With DFT-PBEsol, we obtain for rutile TiO2 with 1 Ge for Ti in 16 formula units (stress-free, space group Fmmm) (remark: not checked against measurements) a softest optical mode frequency at Γ (48 atoms per cell, LO-TO splitting not included) of 49 cm-1 and a highest zone-centre optical phonon frequency in the 48-atom cell without LO-TO splitting of 797 cm-1.
Calculations on TiO2:Ga,Ta (rutile, 2 Ga_Ti + 2 Ta_Ti in 8 f.u.) (most stable configuration found, cell and ions fully relaxed, Cm symmetry) with DFT-PBEsol (remark: not checked against measurements) yield a softest optical mode frequency at Γ (24 atoms per cell, LO-TO splitting not included) of 27 cm-1 and a highest zone-centre optical phonon frequency in the 24-atom cell without LO-TO splitting of 849 cm-1.
With DFT-PBEsol, we obtain for rutile TiO2 ((110) film clamped to the lattice of RhO2, space group Cmm2) (remark: not checked against measurements) a softest optical mode frequency at Γ (24 atoms per cell, LO-TO splitting not included) of 47 cm-1 and a highest zone-centre optical phonon frequency in the 24-atom cell without LO-TO splitting of 826 cm-1.
With DFT-PBEsol, we obtain for perovskite CaTiO3 ((001) film at -1% biaxial strain, space group Pm) (remark: not checked against measurements) a softest optical mode frequency at Γ (20 atoms per cell, LO-TO splitting not included) of 113 cm-1 and a highest zone-centre optical phonon frequency in the 20-atom cell without LO-TO splitting of 810 cm-1.
With DFT-PBEsol, we obtain for anatase-type TiO2 containing 1 interstitial H and 1 Ti-site Sc for every 8 formula units (most stable configuration found, cell and ions fully relaxed, Cm symmetry) (remark: not checked against measurements) a softest optical mode frequency at Γ (25 atoms per cell, LO-TO splitting not included) of 64 cm-1 and a highest zone-centre optical phonon frequency in the 25-atom cell without LO-TO splitting of 3390 cm-1.
With DFT-PBEsol, we obtain for perovskite BaSnO3 ((001) film at -2% biaxial strain, space group I4/mcm) (remark: not checked against measurements) a softest optical mode frequency at Γ (20 atoms per cell, LO-TO splitting not included) of 91 cm-1 and a highest zone-centre optical phonon frequency in the 20-atom cell without LO-TO splitting of 759 cm-1.
Calculations on rutile TiO2 with 1 Si for Ti in 8 formula units ((001) film at +2% biaxial strain, space group C2) with DFT-PBEsol (remark: not checked against measurements) yield a softest optical mode frequency at Γ (24 atoms per cell, LO-TO splitting not included) of 63 cm-1 and a highest zone-centre optical phonon frequency in the 24-atom cell without LO-TO splitting of 790 cm-1.
Calculations on perovskite SrTiO3 with 2 Sc for Ti and 1 O vacancy in 8 formula units (lowest arrangement found, stress-free, space group P1) with DFT-PBEsol (remark: not checked against measurements) yield a softest optical mode frequency at Γ (39 atoms per cell, LO-TO splitting not included) of 35 cm-1 and a highest zone-centre optical phonon frequency in the 39-atom cell without LO-TO splitting of 844 cm-1.
With DFT-PBEsol, we obtain for TiO2:Mg,Ta (rutile, 4 Mg_Ti + 8 Ta_Ti in 12 f.u.) (lowest-energy configuration found, relaxed to zero stress, space group P42/mnm) (remark: not checked against measurements) a softest optical mode frequency at Γ (36 atoms per cell, LO-TO splitting not included) of 32 cm-1 and a highest zone-centre optical phonon frequency in the 36-atom cell without LO-TO splitting of 879 cm-1.
With DFT-PBEsol, we obtain for NaCl-type MgO with 1 Ba substituted for Mg per 16 formula units (stress-free, space group Im-3m) (remark: not checked against measurements) a softest optical mode frequency at Γ (32 atoms per cell, LO-TO splitting not included) of 101 cm-1 and a highest zone-centre optical phonon frequency in the 32-atom cell without LO-TO splitting of 691 cm-1.
With DFT-PBEsol, we obtain for rutile TiO2 ((111) film clamped to the lattice of SnO2, space group Cc) (remark: not checked against measurements) a softest optical mode frequency at Γ (24 atoms per cell, LO-TO splitting not included) of 63 cm-1 and a highest zone-centre optical phonon frequency in the 24-atom cell without LO-TO splitting of 769 cm-1.
With DFT-PBEsol, we obtain for NaCl-type MgO with 4 Be substituted for Mg per 16 formula units (coherent (001) epilayer on NbN, single SQS cell with P1 symmetry) (remark: not checked against measurements; the rock-salt cell is far from its ideal form) a softest optical mode frequency at Γ (32 atoms per cell, LO-TO splitting not included) of 114 cm-1 and a highest zone-centre optical phonon frequency in the 32-atom cell without LO-TO splitting of 897 cm-1.
Calculations on Zr-substituted perovskite BaTiO3 (6 Zr on Ti sites per 8 formula units) (one quasi-random cell, stress-free, space group Cmc21) with DFT-PBEsol (remark: not checked against measurements) yield a softest optical mode frequency at Γ (40 atoms per cell, LO-TO splitting not included) of 43 cm-1 and a highest zone-centre optical phonon frequency in the 40-atom cell without LO-TO splitting of 806 cm-1.
Calculations on anatase TiO2 with 1 Mg for Ti and 2 interstitial H in 16 formula units (lowest arrangement found, stress-free, space group P1) with DFT-PBEsol (remark: not checked against measurements) yield a softest optical mode frequency at Γ (50 atoms per cell, LO-TO splitting not included) of 72 cm-1 and a highest zone-centre optical phonon frequency in the 50-atom cell without LO-TO splitting of 3334 cm-1.
Calculations on perovskite SrHfO3 with 1 Al for Hf and 1 Nb for Hf in 8 formula units (lowest arrangement found, stress-free, space group P-1) with DFT-PBEsol (remark: not checked against measurements) yield a softest optical mode frequency at Γ (40 atoms per cell, LO-TO splitting not included) of 36 cm-1 and a highest zone-centre optical phonon frequency in the 40-atom cell without LO-TO splitting of 834 cm-1.
Calculations on the 8-formula-unit anatase TiO2 cell containing 2 Al_Ti and 1 oxygen vacancy (V_O) (lowest-energy configuration found, relaxed to zero stress, space group P-1) with DFT-PBEsol (remark: not checked against measurements; the anatase cell is partly reconstructed; a lower form of the anatase cell exists) yield a softest optical mode frequency at Γ (23 atoms per cell, LO-TO splitting not included) of 66 cm-1 and a highest zone-centre optical phonon frequency in the 23-atom cell without LO-TO splitting of 939 cm-1.
Calculations on rutile TiO2 with 2 Y for Ti and 2 Cl for O in 8 formula units (lowest arrangement found, stress-free, space group Imma) with DFT-PBEsol (remark: not checked against measurements) yield a softest optical mode frequency at Γ (24 atoms per cell, LO-TO splitting not included) of 44 cm-1 and a highest zone-centre optical phonon frequency in the 24-atom cell without LO-TO splitting of 773 cm-1.
With DFT-PBEsol, we obtain for a (110) rs-MgO/rs-BeO SL (alternating 3 and 1 cation layers, zero stress, space group Pm) (remark: not checked against measurements) a softest optical mode frequency at Γ (16 atoms per cell, LO-TO splitting not included) of 215 cm-1 and a highest zone-centre optical phonon frequency in the 16-atom cell without LO-TO splitting of 903 cm-1.
With DFT-PBEsol, we obtain for Gd/F co-substituted rutile TiO2 (1 Ti-site Gd and 1 O-site F per 8 f.u.) (most stable arrangement identified, P1 cell fully relaxed at 0 GPa) (remark: not checked against measurements) a softest optical mode frequency at Γ (24 atoms per cell, LO-TO splitting not included) of 68 cm-1 and a highest zone-centre optical phonon frequency in the 24-atom cell without LO-TO splitting of 822 cm-1.
With DFT-PBEsol, we obtain for NaCl-type MgO with 2 Be substituted for Mg per 16 formula units ((001) epilayer at -2% biaxial strain, single SQS cell of P1 symmetry) (remark: not checked against measurements) a softest optical mode frequency at Γ (32 atoms per cell, LO-TO splitting not included) of 193 cm-1 and a highest zone-centre optical phonon frequency in the 32-atom cell without LO-TO splitting of 816 cm-1.
Calculations on Zr-substituted perovskite CaTiO3 (1 Zr on Ti sites per 8 formula units) (P1 symmetry, relaxed to zero stress) with DFT-PBEsol (remark: not checked against measurements) yield a softest optical mode frequency at Γ (40 atoms per cell, LO-TO splitting not included) of 79 cm-1 and a highest zone-centre optical phonon frequency in the 40-atom cell without LO-TO splitting of 803 cm-1.
With DFT-PBEsol, we obtain for hafnium-alloyed rutile TiO2 containing 2 Hf in place of Ti per 8 formula units (stress-free P1 structure, one SQS configuration) (remark: not checked against measurements) a softest optical mode frequency at Γ (24 atoms per cell, LO-TO splitting not included) of 55 cm-1 and a highest zone-centre optical phonon frequency in the 24-atom cell without LO-TO splitting of 813 cm-1.
Calculations on Er/Ta co-substituted anatase TiO2 with 1 Er and 1 Ta on the Ti sublattice per 8 f.u. (most stable arrangement identified, P1 cell fully relaxed at 0 GPa) with DFT-PBEsol (remark: not checked against measurements) yield a softest optical mode frequency at Γ (24 atoms per cell, LO-TO splitting not included) of 45 cm-1 and a highest zone-centre optical phonon frequency in the 24-atom cell without LO-TO splitting of 902 cm-1.
With DFT-PBEsol, we obtain for a (001)-oriented TiO2/SnO2 superlattice in the rutile structure (P-421m phase, 2/2 cation-layer periodicity, no external stress) (remark: not checked against measurements) a softest optical mode frequency at Γ (24 atoms per cell, LO-TO splitting not included) of 44 cm-1 and a highest zone-centre optical phonon frequency in the 24-atom cell without LO-TO splitting of 763 cm-1.